Calculated properties

Q: What does harmonic transition-state theory on r2SCAN+rVV10//rev-vdW-DF2 give for the elementary step Mo(CH₃)Cl₃* + H* → MoCl₃* + CH₄* on Mo(110) (remark: the same calculation in rev-vdW-DF2 missed its lab check on barriers; probably too high; only an estimate, as no saddle converged; further bonds break past the saddle)?
A: The lg(k_rev/s⁻¹) at 300 °C, site-normalised, unit coverages is 11.1.

Task: estimate the harmonic transition-state theory on RPBE//rev-vdW-DF2 result for the reaction Ti(C6H6)2* → Ti(C6H6)* + C6H6* on Al-terminated γ-TiAl(110) (remark: may include the slab's own magnetism; the saddle is mainly another motion than the bond's breaking).
Answer: lg(k_rev/s⁻¹) at 300 °C, site-normalised, unit coverages -11.3 and reactive sticking coefficient at 300 °C (log10) -17.0

Q: What does harmonic transition-state theory on RPBE//rev-vdW-DF2 give for the reaction Rh(MeCp)(chd)* + O* → Rh(cyclo[C(CH2)CHCHCHCH])(chd)* + OH* on Rh(211) (chd: 1,3-cyclohexadiene) (remark: a bond is so stretched that an adsorbate may be little more than its pieces)?
A: The lg(k_rev/s⁻¹) at 300 °C, site-normalised, unit coverages is -11.1.

Task: estimate the harmonic transition-state theory on optB88-vdW//rev-vdW-DF2 result for the ligand detachment step on RuAl(100) with Al termination (Ru(CH₃CH(CH₂)CH₃)Cl₃* → RuCl₃* + CH₃CH(CH₂)CH₃*) (remark: the same calculation in rev-vdW-DF2 missed its lab check on barriers; a bond is so stretched that an adsorbate may be little more than its pieces).
Answer: lg(k_rev/s⁻¹) at 300 °C, site-normalised, unit coverages 3.7

Task: estimate the harmonic transition-state theory on rev-vdW-DF2 result for the reaction Ti(cyclo[CCHCHCHCH])(CH3)2(Cp)* → Ti(CH3)2(Cp)* + cyclo[CCHCHCHCH]* on Si-terminated C54-TiSi2(111) (remark: this method missed its lab check on barriers; the surface itself rearranges; the path may rise further; only an estimate, as no saddle converged).
Answer: lg(k_rev/s⁻¹) at 300 °C, site-normalised, unit coverages 7.6

Q: What does harmonic transition-state theory on r2SCAN+rVV10//rev-vdW-DF2 give for the reaction Al(CH3CH(CH2)CH3)2(Me-amd)* → Al(CH3CH(CH2)CH3)(Me-amd)* + CH3CH(CH2)CH3* on Al/Co-terminated CoAl(110) (Me-amd: N,N'-dimethylacetamidinate) (remark: the same calculation in rev-vdW-DF2 missed its lab check on barriers; the saddle has no imaginary mode on a rigid slab; the slab's lower magnetic state isn't used)?
A: The lg(k_rev/s⁻¹) at 300 °C, site-normalised, unit coverages is 1.6 and the reactive sticking coefficient at 300 °C (log10) is 0.0.

Task: estimate the harmonic transition-state theory on optB88-vdW//rev-vdW-DF2 result for Si₃H₈* dissociation to SiH₃SiH₂* and SiH₃* on the mixed Ni/Si termination of NiSi(010) (b < a < c setting) (remark: the same calculation in rev-vdW-DF2 missed its lab check on barriers; an adsorbate has partly split; a pose with a barely broken bond is lower).
Answer: lg(k_rev/s⁻¹) at 300 °C, site-normalised, unit coverages 0.5

Task: estimate the harmonic transition-state theory on optB88-vdW//rev-vdW-DF2 result for the step MoO₂Cl₂* + H* → MoO₂Cl* + HCl* on the Si-terminated (112) facet of the tetragonal phase of MoSi₂ (remark: the same calculation in rev-vdW-DF2 missed its lab check on barriers; the surface itself rearranges; a lower path, on which other bonds change too, may exist; only an estimate, as no saddle converged).
Answer: lg(k_rev/s⁻¹) at 300 °C, site-normalised, unit coverages -1.1

Q: What does harmonic transition-state theory on r2SCAN+rVV10//rev-vdW-DF2 give for Al(CH₃)₂Cl₂_ads → Al(CH₃)₂Cl_ads + Cl_ads on aluminum-terminated Al₃Ti(110) (remark: the same calculation in rev-vdW-DF2 missed its lab check on barriers; an adsorbate has partly split; the saddle is mainly another motion than the bond's breaking)?
A: The lg(k_rev/s⁻¹) at 300 °C, site-normalised, unit coverages is 8.9.

Task: estimate the harmonic transition-state theory on r2SCAN+rVV10//rev-vdW-DF2 result for decomposition of adsorbed Al(CH₃)₃Cl to adsorbed Al(CH₃)₂Cl and adsorbed CH₃ on the Ru(0001) surface (remark: the same calculation in rev-vdW-DF2 missed its lab check on barriers; the path may not begin at the reactant's pose; only an estimate, as no saddle converged; further bonds break past the saddle).
Answer: lg(k_rev/s⁻¹) at 300 °C, site-normalised, unit coverages 0.6

Task: estimate the harmonic transition-state theory on rev-vdW-DF2 result for cleavage of oxygen from surface-bound HCO, with CH and O both staying adsorbed, on tetragonal WSi₂(112) terminated by silicon (remark: this method missed its lab check on barriers; the surface itself rearranges).
Answer: lg(k_rev/s⁻¹) at 300 °C, site-normalised, unit coverages -6.2

Q: What does harmonic transition-state theory on r2SCAN+rVV10//rev-vdW-DF2 give for SiH₂I₂_ads → SiH₂I_ads + I_ads on silicon-terminated NbSi₂(101̄2) (remark: the same calculation in rev-vdW-DF2 missed its lab check on barriers; a bond is so stretched that an adsorbate may be little more than its pieces; it probably has a faster way to split)?
A: The lg(k_rev/s⁻¹) at 300 °C, site-normalised, unit coverages is 5.2.

Q: What does harmonic transition-state theory on rev-vdW-DF2 give for the reaction hfac* + NH3* → Hhfac* + NH2* on Ir(211) (Hhfac: hexafluoroacetylacetone (enol), hfac: hexafluoroacetylacetonate) (remark: this method missed its lab check on barriers)?
A: The lg(k_rev/s⁻¹) at 300 °C, site-normalised, unit coverages is 2.1.

Task: estimate the harmonic transition-state theory on rev-vdW-DF2 result for the reaction MoCp2(NH)* → MoCp2* + NH* on Mo/N-terminated β-Mo2N(001) (remark: this method missed its lab check on barriers; the barrier may be far too high, as the path may not begin at the reactant's lowest pose).
Answer: lg(k_rev/s⁻¹) at 300 °C, site-normalised, unit coverages 3.3

Q: What does harmonic transition-state theory on RPBE//rev-vdW-DF2 give for the reaction Al(hfac)I2* → Al(hfac)I* + I* on Al-terminated θ-CuAl2(001) (hfac: hexafluoroacetylacetonate) (remark: an earlier saddle may be higher)?
A: The lg(k_rev/s⁻¹) at 300 °C, site-normalised, unit coverages is 11.9 and the reactive sticking coefficient at 300 °C (log10) is 0.0.

Task: estimate the harmonic transition-state theory on RPBE//rev-vdW-DF2 result for Ta(HBr)(NH₂)Br₂* decomposition to Ta(NH₂)Br₂* and HBr* over the N-terminated (101̄1) facet of epsilon-TaN (remark: only an estimate, as no saddle converged).
Answer: lg(k_rev/s⁻¹) at 300 °C, site-normalised, unit coverages 7.8